First-principles data

Pb$_3$Se$_2$Sn$_2$Te$_3$ (R3m) | HSE06 (remark: doubtful) | direction-averaged hole mass m$_h$ (harmonic mean) 0.132 m_e
AuCNS (Pnnm) | HSE06 (remark: doubtful) | direction-averaged hole mass m$_h$ (harmonic mean) 0.641 m_e